Simulation summary

Formula; Space group; System; Theory; Remark; Result; measured
Al4Cu2Fe (0001); R-3m, rhombohedral; slab thickness = 6.6 Å; MS-B86bl; -; magnetic moment 0.12 μB per atom; -
Hf2ZrS4Se2; P-3m1; neutral Se vacancy, 36-atom cell, from the pure elements; OFR2; doubtful: it includes the strain energy of another functional's geometry; formation energy 3.28 eV; -
Bi2Sb2STe5; Cm, monoclinic; sheet, 2 ML; PBE0@PBE; -; calculated band gap 1.32 eV; -
SnPb3SSe3; Amm2, orthorhombic; V_{Sn}[0], 32-atom supercell; DFT-HSE06; -; mean outward shift of the defect site's first shell of neighbours 0.180 Å; -
FeV11; C2/m, monoclinic; Vac_{V}[0] (site 1 of 5), Fe-rich limit, 24-atom supercell; optB88-vdW; doubtful: it includes the strain energy of another functional's geometry; formation energy 2.12 eV; -
monoclinic Rb3As2; C2/c; potassium at the rubidium position (10-fold site), substitution level 1/18; HSEsol; -; density of states within about 0.4 eV of the Fermi level 0.720 states/eV per atom; -
Mg4Sr (1 0 1); I4/m, tetragonal; slab thickness = 12.8 Å; vdW-DF-cx; -; density of states within about 0.2 eV of the Fermi level 0.572 states/eV per atom; -
aluminum tantalate; P2/c, monoclinic; -; MACE-MPA-0 (machine-learned potential); -; bulk modulus 197 GPa; -
BeRbF3 (0 0 1); P2_12_12_1, orthorhombic; slab thickness = 6.3 Å; r²SCAN+D3(BJ); -; ionization energy 7.73 eV; -
cinnabar-phase cadmium telluride; -; Pb_{Cd}, 1 out of 12; DFT-r2SCAN; -; "lattice constant a 4.559 Å; lattice constant c 10.62 Å; mean distance from the doped site to its 4 nearest neighbours 3.160 Å; change in volume per atom 0.751 %"; -
Pd2Bi; P-62m; Ag substituting for Pd (13-fold site), 1 in 18; DFT-r2SCAN; -; substitution energy 0.55 eV; -
AlMn4W; F-43m, cubic; -; PBEsol+DMFT; -; "largest lasting moment of a d shell in the paramagnet 0.575 μB; largest instantaneous moment of a d shell 2.036 μB"; -
Ga4Cu3Sr2Ge; P-4m2, tetragonal; Sn_{Ge}, 1 out of 4; r²SCAN+rVV10; -; substitution energy 0.03 eV; -
Ru2Si; -; (010) film, ~8 Å thick, outermost Ru replaced by W; DFT-HSE06; -; work function 4.68 eV; -
Al3Ni2Ru3Ti2 (1 1 0); P4mm, tetragonal; slab thickness = 4.3 Å; DFT-r2SCAN; -; density of states within about 0.2 eV of the Fermi level 0.691 states/eV per atom; -
ZrHf3P3O; Imma, orthorhombic; -; GAM; -; density of states within about 0.4 eV of the Fermi level 0.521 states/eV per atom; -
BaTiO3; C2/c; (001) surface, 11.9 Å film; DFT (LDA); -; electron affinity 1.44 eV; BaTiO3 (P4mm): electron affinity 3.82 eV
FePdTe2; P-3m1, trigonal; -; DFT-PBEsol; -; "density of states within about 0.2 eV of the Fermi level 0.884 states/eV per atom; mean Fermi velocity 3.110 10⁵ m/s; spin polarisation near the Fermi level -14.70 %; largest spin moment on one atom 0.543 μB"; -
IrSr2O3; -; (100) film, slab thickness of about 7 Å, indexed in the ordered cell, Ir atoms nearest the surface replaced with Cu; optB88-vdW; doubtful; magnetic moment 0.03 μB per atom; -
Ga2AlSb3; Pmm2; Sn substituting for Ga (site 2 of 3), 1 in 8; r²SCAN+D3(BJ)-ATM; doubtful; substitution energy 1.12 eV; -
Sn3AsTe2 (1 1 0); I4/mmm, tetragonal; slab thickness = 6.1 Å; DFT (LDA); -; work function 4.58 eV; -
WSi; P4/nmm; (110) surface, 11.2 Å film; DFT-HSE06; doubtful: it includes the strain energy of another functional's geometry; surface energy 2.61 J/m²; -
stannite-type CdCu2GeTe4; -; Lu_{Cd}, 1 out of 4; MS-B86bl; -; "calculated widest gap near the Fermi level 0.227 eV; calculated gap between filled and empty levels 0.000 eV"; -
CrHf2N3 (0 0 1); I4/mmm, tetragonal; slab thickness = 13.1 Å; DFT-HSE06; -; work function 1.81 eV; -